Simulation summary

Calculations on the 84 O atoms in Ga-Zn-O in the amorphous phase (Ga:Zn at. ratio 1:2) (no defects, quench #7) with r2SCAN (remark: not checked against measurements; a learned potential made the glass) yield a mean initial-state O 1s binding-energy shift (of the 16 bonded to 2 Ga and 1 Zn, relative to the mean of all) of 0.05 eV, a mean initial-state O 1s binding-energy shift (of the 7 bonded to 2 Ga and 2 Zn, relative to the mean of all) of 0.53 eV, a mean initial-state O 1s binding-energy shift (of the 28 bonded to 1 Ga and 2 Zn, relative to the mean of all) of -0.27 eV, a mean initial-state O 1s binding-energy shift (of the 20 bonded to 1 Ga and 3 Zn, relative to the mean of all) of 0.30 eV, a mean initial-state O 1s binding-energy shift (of the 3 bonded to 3 Zn, relative to the mean of all) of -0.87 eV and a mean initial-state O 1s binding-energy shift (of the 9 bonded to 4 Zn, relative to the mean of all) of -0.07 eV.
Calculations on the 13 non-hydroxyl O atoms (those within 4 Å of the defect) at interstitial H (charge -1; as a hydroxyl; nearest metals Ga at 2.3 Å, Ga at 2.5 Å, Ga at 2.5 Å, Ga at 2.6 Å and Ga at 2.7 Å) in amorphous In-Ga-Zn oxide (In:Ga:Zn = 1:4:1) with r2SCAN (remark: not checked against measurements; a learned potential made the glass; it may ionize in a larger cell; metals trap two of the electrons, and in HSE06 such forms are almost never as stable as charge +1; without the cell's charged background, about 0.2 eV higher per unit of positive charge) yield a mean initial-state O 1s binding-energy shift (relative to the same atoms without the defect) of -0.02 eV.
With r2SCAN, we obtain for the 22 O atoms (those within 4 Å of the defect) at an O vacancy with one H 4.8 Å away (charge -1; as H on metal; the missing O was bonded to 1 In and 2 Zn; the metals nearest to the vacant site are In at 1.4 Å, Zn at 2.0 Å, Zn at 2.5 Å, Zn at 3.1 Å and Zn at 3.3 Å) in amorphous InGaZnO_x (In/Ga/Zn molar ratio 1/1/2) (remark: not checked against measurements; a learned potential made the glass; metals trap two of the electrons, and in HSE06 such forms are almost never as stable as charge +1; without the cell's charged background, about 0.2 eV higher per unit of positive charge) a mean initial-state O 1s binding-energy shift (relative to the same atoms without the defect) of -0.15 eV.
With r2SCAN, we obtain for the 15 O atoms (those within 4 Å of the defect) at an O vacancy holding one H (charge -1; as H on metal; the missing O was bonded to 1 Ga and 3 Zn; nearest metals Zn at 1.5 Å, Ga at 1.7 Å, Zn at 2.0 Å, Zn at 2.3 Å and Ga at 3.4 Å) in amorphous InGaZnO_x (In/Ga/Zn molar ratio 1/3/6) (remark: not checked against measurements; a learned potential made the glass; metals trap two of the electrons, and in HSE06 such forms are almost never as stable as charge +1; without the cell's charged background, about 0.2 eV higher per unit of positive charge) a mean initial-state O 1s binding-energy shift (relative to the same atoms without the defect) of -0.19 eV.
With r2SCAN, we obtain for the 14 O atoms (those within 4 Å of the defect) at an O vacancy with one H 2.5 Å away (charge -1; as H on metal; the missing O was bonded to 1 In and 2 Zn; the metals nearest to the vacant site are Zn at 1.2 Å, In at 1.9 Å, Zn at 2.8 Å, Ga at 3.1 Å and Ga at 3.4 Å) in reduced-density amorphous InGaZnO4 (ρ = 5.24 g cm⁻³) (remark: not checked against measurements; a learned potential made the glass; metals trap two of the electrons, and in HSE06 such forms are almost never as stable as charge +1; without the cell's charged background, about 0.2 eV higher per unit of positive charge) a mean initial-state O 1s binding-energy shift (relative to the same atoms without the defect) of -0.03 eV.
Calculations on the 12 non-hydroxyl O atoms (those within 4 Å of the defect) at interstitial H (charge +1; as a hydroxyl; nearest metals Zn at 2.5 Å, Zn at 2.5 Å, Zn at 2.5 Å, In at 2.7 Å and In at 2.8 Å) in In-Zn-O in the amorphous phase (In:Zn at. ratio 1:1) with r2SCAN (remark: not checked against measurements; a learned potential made the glass; includes a lasting rearrangement of the glass; without the cell's charged background, about 0.2 eV higher per unit of positive charge) yield a mean initial-state O 1s binding-energy shift (relative to the same atoms without the defect) of 0.21 eV.
With r2SCAN, we obtain for the 11 O atoms (those within 4 Å of the defect) at an O vacancy holding one H (charge +1; as H on metal; the missing O was bonded to 4 In; nearest metals In at 2.1 Å, In at 2.1 Å, In at 2.4 Å, In at 2.5 Å and In at 3.5 Å) in amorphous-phase In2O3 (remark: not checked against measurements; a learned potential made the glass; without the cell's charged background, about 0.2 eV higher per unit of positive charge) a mean initial-state O 1s binding-energy shift (relative to the same atoms without the defect) of 0.17 eV.
Calculations on the 11 O atoms (those within 4 Å of the defect) at interstitial H (charge -1; as H on metal; nearest metals In at 1.9 Å, In at 2.0 Å, In at 2.9 Å, In at 3.1 Å and In at 3.3 Å) in In-Zn-O in the amorphous phase (In:Zn at. ratio 5:1) with r2SCAN (remark: not checked against measurements; a learned potential made the glass; usually not the lowest form at this charge; includes a lasting rearrangement of the glass; without the cell's charged background, about 0.2 eV higher per unit of positive charge) yield a mean initial-state O 1s binding-energy shift (relative to the same atoms without the defect) of 0.04 eV.
With r2SCAN, we obtain for the 12 O atoms (those within 4 Å of the defect) at an O vacancy (charge 0; the missing O was bonded to 2 Ga and 1 Zn; nearest metals Ga at 1.4 Å, Ga at 1.6 Å, Zn at 2.4 Å, Ga at 3.1 Å and Ga at 3.3 Å) in Ga-Zn-O in the amorphous phase (Ga:Zn at. ratio 2:1) (remark: not checked against measurements; a learned potential made the glass) a mean initial-state O 1s binding-energy shift (relative to the same atoms without the defect) of -0.18 eV.
Calculations on the 12 non-hydroxyl O atoms (those within 4 Å of the defect) at interstitial H (charge +1; as a hydroxyl; nearest metals Ga at 2.3 Å, Zn at 2.4 Å, Zn at 2.5 Å, Zn at 2.7 Å and Ga at 2.9 Å) in amorphous InGaZnO_x (In/Ga/Zn molar ratio 1/3/2) with r2SCAN (remark: not checked against measurements; a learned potential made the glass; includes a lasting rearrangement of the glass; without the cell's charged background, about 0.2 eV higher per unit of positive charge) yield a mean initial-state O 1s binding-energy shift (relative to the same atoms without the defect) of 0.11 eV.
Calculations on the 91 O atoms in amorphous InGaZnO_x (In/Ga/Zn molar ratio 2/1/2) (no defects, quench #7) with r2SCAN (remark: not checked against measurements; a learned potential made the glass) yield a mean initial-state O 1s binding-energy shift (of the 6 bonded to 3 In and 1 Zn, relative to the mean of all) of 0.06 eV, a mean initial-state O 1s binding-energy shift (of the 8 bonded to 1 In, 1 Ga and 1 Zn, relative to the mean of all) of -0.18 eV, a mean initial-state O 1s binding-energy shift (of the 12 bonded to 1 In, 1 Ga and 2 Zn, relative to the mean of all) of 0.27 eV, a mean initial-state O 1s binding-energy shift (of the 5 bonded to 1 In and 2 Zn, relative to the mean of all) of -0.30 eV and a mean initial-state O 1s binding-energy shift (of the 8 bonded to 1 In and 3 Zn, relative to the mean of all) of -0.02 eV.
Calculations on the 12 O atoms (those within 4 Å of the defect) at an O vacancy (charge +2; the missing O was bonded to 4 Zn; nearest metals Zn at 1.8 Å, Zn at 1.9 Å, Zn at 2.0 Å, Zn at 2.1 Å and Zn at 3.0 Å) in In-Zn-O in the amorphous phase (In:Zn at. ratio 1:3) with r2SCAN (remark: not checked against measurements; a learned potential made the glass; without the cell's charged background, about 0.2 eV higher per unit of positive charge) yield a mean initial-state O 1s binding-energy shift (relative to the same atoms without the defect) of 0.22 eV.
Calculations on the 9 non-hydroxyl O atoms (those within 4 Å of the defect) at interstitial H (charge +1; as a hydroxyl; nearest metals Zn at 2.3 Å, Ga at 2.5 Å, In at 2.6 Å, In at 3.4 Å and In at 3.4 Å) in amorphous In-Ga-Zn oxide (In:Ga:Zn = 4:1:1) with r2SCAN (remark: not checked against measurements; a learned potential made the glass; includes a lasting rearrangement of the glass; without the cell's charged background, about 0.2 eV higher per unit of positive charge) yield a mean initial-state O 1s binding-energy shift (relative to the same atoms without the defect) of -0.12 eV.
With r2SCAN, we obtain for the 11 O atoms (those within 4 Å of the defect) at an O vacancy (charge 0; the missing O was bonded to 3 Ga; nearest metals Ga at 1.5 Å, Ga at 1.5 Å, Ga at 3.4 Å, Ga at 3.7 Å and Ga at 3.7 Å) in amorphous In-Ga oxide (In:Ga = 1:5) (remark: not checked against measurements; a learned potential made the glass; includes a lasting rearrangement of the glass) a mean initial-state O 1s binding-energy shift (relative to the same atoms without the defect) of -0.17 eV.
Calculations on the 13 O atoms (those within 4 Å of the defect) at an O vacancy (charge 0; the missing O was bonded to 2 In and 1 Ga; nearest metals In at 1.6 Å, Ga at 1.7 Å, In at 2.6 Å, In at 3.3 Å and In at 3.6 Å) in In-Ga-O in the amorphous phase (In:Ga at. ratio 2:1) with r2SCAN (remark: not checked against measurements; a learned potential made the glass) yield a mean initial-state O 1s binding-energy shift (relative to the same atoms without the defect) of -0.03 eV.
With r2SCAN, we obtain for the 14 O atoms (those within 4 Å of the defect) at an O vacancy (charge 0; the missing O was bonded to 2 In and 1 Ga; nearest metals In at 1.6 Å, Ga at 1.8 Å, In at 2.7 Å, Ga at 3.0 Å and Ga at 3.3 Å) in In-Ga-O in the amorphous phase (In:Ga at. ratio 1:2) (remark: not checked against measurements; a learned potential made the glass) a mean initial-state O 1s binding-energy shift (relative to the same atoms without the defect) of -0.07 eV.